| Formula | Space group | Case | Method | Remark | Substitution energy [eV] |
|---|---|---|---|---|---|
| AgAlAu2Te4 | I-42m | point defect Bi_Au, 1 in 8 | SevenNet-l3i5 (machine-learned potential) | - | -0.55 |
| Ge7Si5Sn2 | P1 | point defect As_Ge (site 2 of 7), 1 in 14 | DFT-LDA | doubtful: it includes the strain energy of another functional's geometry | 0.36 |
| Nb2ReSe8W | Pmm2 | point defect Te_Se (site 3 of 4), 1 in 16 | DFT (PBEsol) | doubtful: it includes the strain energy of another functional's geometry | 0.55 |
| CoP2W | P63/mmc | point defect Cu_Co, 1 in 8 | SCAN | doubtful: it includes the strain energy of another functional's geometry | 1.18 |